- Int2 (Si(NH2)3-NHCH3 + H3PO4, Si–N cleavage, SiCN cluster model, aq.), 3 further explicit waters, etchant at 1 mol/L, associative path; at this point: adduct: ωB97M-V/SMD//B3LYP-D4 Si-N Wiberg bond order (bond to the leaving group) 0.53, intrinsic atomic orbital charge on the central Si 1.75 e, intrinsic atomic orbital charge on the leaving N -0.64 e, Si-O Wiberg bond order (new bond) 0.72
- third transition state in the aqueous cleavage of the Si-N bond of Si(OH)3-NHSi(OH)3 (a cluster model of silicon nitride) by F⁻, 3 further explicit waters, etchant at 1 mol/L, associative path; at this point: Si-N breaks and H transfer: ωB97M-V/SMD//B3LYP-D4 Si-N Wiberg bond order (bond to the leaving group) 0.12, intrinsic atomic orbital charge on the central Si 1.96 e, intrinsic atomic orbital charge on the leaving N -1.03 e
- first intermediate (IM1) in the aqueous reaction of the HF2⁻ ion with Si(OH)2F-NHSiH3 (silicon nitride cluster model, Si-N cleavage), 3 further explicit waters, etchant at 1 mol/L, associative path; at this point: adduct: ωB97M-V/SMD//B3LYP-D4 Si-N Wiberg bond order (bond to the leaving group) 0.76, intrinsic atomic orbital charge on the central Si 1.90 e, intrinsic atomic orbital charge on the leaving N -1.19 e
- intermediate 2 of the aqueous Si(NHSiH3)2F-NHSiH3 + HF2⁻ reaction (silicon nitride cluster model, Si–N cleavage), 3 further explicit waters, etchant at 1 mol/L, associative path; at this point: adduct: ωB97M-V/SMD//B3LYP-D4 Si-N Wiberg bond order (bond to the leaving group) 0.52, intrinsic atomic orbital charge on the central Si 1.83 e, intrinsic atomic orbital charge on the leaving N -0.95 e
- intermediate 2 of the aqueous Si(NH2)2F-NHSiH3 + NH2O⁻ reaction (silicon nitride cluster model, Si–N cleavage), 3 further explicit waters, etchant at 1 mol/L, associative path; at this point: adduct: ωB97M-V/SMD//B3LYP-D4 Si-N Wiberg bond order (bond to the leaving group) 0.74, intrinsic atomic orbital charge on the central Si 1.79 e, intrinsic atomic orbital charge on the leaving N -1.18 e, Si-O Wiberg bond order (new bond) 0.73
- the third transition state in the aqueous cleavage of the Si-N bond of SiF3-NH2 (a cluster model of silicon nitride) by HF with H3O⁺, 3 further explicit waters, etchant at 1 mol/L, its parts already together, associative path; at this point: Si-N breaks and 2 H transfers: ωB97M-V/SMD//B3LYP-D4 Si-N Wiberg bond order (bond to the leaving group) 0.09, intrinsic atomic orbital charge on the central Si 2.06 e, intrinsic atomic orbital charge on the leaving N -0.84 e
- third intermediate in the aqueous cleavage of the Si-N bond of Si(NH2)3-NH2 (a cluster model of silicon nitride) by HF with H3O⁺, 3 further explicit waters, etchant at 1 mol/L, its parts already together, associative path; at this point: adduct: ωB97M-V/SMD//B3LYP-D4 Si-N Wiberg bond order (bond to the leaving group) 0.53, intrinsic atomic orbital charge on the central Si 1.76 e, intrinsic atomic orbital charge on the leaving N -0.80 e, Si-O Wiberg bond order (new bond) 0.80
- second intermediate in the aqueous cleavage of the Si-N bond of Si(SiH3)2(NH2)-NHSiH3 (a cluster model of silicon-rich nitride) by acid hydrolysis with H3O⁺, 3 further explicit waters, etchant at 1 mol/L, associative path; at this point: adduct: ωB97M-V/SMD//B3LYP-D4 Si-N Wiberg bond order (bond to the leaving group) 0.39, intrinsic atomic orbital charge on the central Si 0.93 e, intrinsic atomic orbital charge on the leaving N -0.93 e, Si-O Wiberg bond order (new bond) 0.73